Computed values

gaseous TiCp(OMe)3
functional: PBE0-D3(BJ)
smallest Ti-C interatomic distance, central atom to ligand: 2.373 Å
longest titanium-carbon distance from centre to ligand: 2.395 Å
smallest Ti-O interatomic distance, central atom to ligand: 1.797 Å
longest titanium-oxygen distance from centre to ligand: 1.812 Å
IAO charge on the central Ti: 1.43 e
atoms-in-molecules (AIM) charge of the central Ti atom: 2.19 e

Si dangling bond (backed by two Ge and one Si) with added O near the interface of HfO2/SiO2 on Si0.75Ge0.25(001) strained to Si, 0.6 Å deep in Si0.75Ge0.25 from interface 4, the bottom (001) face of Si0.75Ge0.25 in contact with SiO2
functional: DFT-r2SCAN
remark: one site in one model; the site was built around H, so may be tight; a lower structure may be missing; the passivant also bonds to other atoms; not checked against measurements
passivation energy ΔE_pass w.r.t. molecular O2 at E_F − E_VBM = E_g/2 in Si0.75Ge0.25 (< 0 if exothermic): -4.94 eV
passivation reaction energy (negative if exothermic) from H2O, releasing H2 (Fermi level at mid-gap of Si0.75Ge0.25): -2.45 eV

*CH2NH2 → *CHNH2 + *H over Cu(111)
functional: harmonic transition-state theory on optB88-vdW//rev-vdW-DF2
remark: the same calculation in rev-vdW-DF2 missed its lab check on barriers
log10 k_f(200 °C) in s⁻¹: 3.7
log10 k_f(300 °C) in s⁻¹: 5.4
log10 k_f(400 °C) in s⁻¹: 6.7
log10 of the backward rate constant in site⁻¹ s⁻¹ at 300 °C and unit coverages: 8.7

isolated slab with 5 metal-atom layers built from bulk ferroelectric Pca21 Hf0.5Zr0.5O2 in the (111) orientation, polar axis c, Hf and Zr in alternate planes, at -3% biaxial strain, with 1 × (OH⁻ added on the positive face and H⁺ added on the negative face) per 43 Å² cell
functional: LDA on r²SCAN+rVV10 geometries
remark: not checked against measurements; rough, as the bare film leaves this phase
H2O adsorption energy per pair of charges placed on the faces, relative to the clean slab (negative if exothermic): -2.097 eV

initially bare Ru(0001), after adsorbing 4.0 N per nm², 0.76 nm² cell
functional: r²SCAN+rVV10
remark: this method missed its lab check on level shifts
φ: 5.40 eV
change in work function from the unmodified surface: 0.32 eV

SiN* → N* + Si* on Ir(211)
functional: optB88-vdW//rev-vdW-DF2
remark: the same calculation in rev-vdW-DF2 missed its lab check
forward barrier E_a,fwd, referenced to the adsorbed reactant: 0.76 eV

amorphous InGaZnO4 bearing 6.9 OH groups per square nanometer, surface Ga atom (bonded to 4 O, and to N of the adsorbate; 2.6 Å below the adsorbate-free surface's top heavy atom) beside intact adsorbed N2H4, adsorbed at an areal density of 0.86/nm²
functional: HSE06 ΔSCF on r²SCAN+rVV10 geometries
remark: its lab check passed, but had no case like this; one small patch, and a learned potential made the glass; the surface is metastable, as it has a lower form
XPS chemical shift of Ga 2p3/2 from the substrate component: 0.31 eV

Zn+Mo co-substituted ZrO2 with the tetragonal P42/nmc structure (cation-site fractions: 3.12% Zn, 3.12% Mo), zero stress, one Zr30ZnMoO64 special quasirandom structure (SQS)
functional: r²SCAN+rVV10
ECN of Zn: 4.6
mean Zn bond length: 2.065 Å
ECN of Zr: 6.6
mean Zr bond length: 2.150 Å
ECN of Mo: 4.0
mean Mo bond length: 1.803 Å

ClF3 adsorbate on the clean (110) face of rutile-structured SnO2, coverage 0.78 per nm², reacted: split into FCl (on O) and 2 × F (on Sn), 2 Cl-F bonds opened
functional: ωB97M-V//r²SCAN+rVV10
remark: not checked against measurements; depends on the slab's thickness; other products may be lower
adsorption energy with surface reaction, referenced to the gas-phase molecule (exothermic negative): -4.57 eV

aqueous-phase reaction in which the HO2⁻ anion oxidizes the Si-H bond of a Si(SiH3)F2-H cluster used to model silicon, with 3 extra water molecules treated explicitly, 1 mol L⁻¹ etchant, oxidation via a multistep mechanism
functional: r²SCAN-D4/SMD//B3LYP-D4
remark: this method missed its lab check
ΔG of the reactant complex vs. separated reactants (25 °C): 18.9 kJ/mol
free energy ΔG of the reaction intermediate referenced to infinitely separated reactants (adduct, 25 °C): -53.0 kJ/mol
Gibbs free energy change from the separate reactants to transition state 2 (O–H bond formation, Si–H and O–O bond rupture, H transfer) at 25 °C: -32.9 kJ/mol
product-complex free energy at 25 °C, referenced to the free reactants: -495.4 kJ/mol

gas-phase dissociation BH2(SiMe3) → BH(SiMe3) + H
functional: CCSD(T)//ωB97X-D3(BJ)
remark: not checked against measurements
bond dissociation energy (BDE) at 0 K: 4.26 eV

amorphous HfO2 surface bearing 6.7 OH groups per nm², reaction O-[C3H9Si]* + HfCpCl3 → O-Hf(C5H5)Cl2* + [C3H9Si]Cl (HfCpCl3 = trichloro(cyclopentadienyl)hafnium) at a full inhibitor layer of (dimethylamino)trimethylsilane (bound by SiMe3(NMe2) + H* → SiC3H9* + C2H7N; 2.5 per nm²), 1.19 nm² supercell, gas pressure 10 Pa
functional: transition-state theory on HSE06-D3(BJ)//r²SCAN+rVV10
remark: not checked against measurements; from a constrained structure, not a true saddle; one patch of a glass that a learned potential made; the products lie above the transition state; with estimated vibrations
activation energy of the reaction from the adsorbed state, from the local Arrhenius slope at 250 °C: 0.60 eV
log10(k/s⁻¹) from the adsorbed state at 250 °C: 6.2
decadic logarithm of the reaction probability per incident molecule at 250 °C: -3.8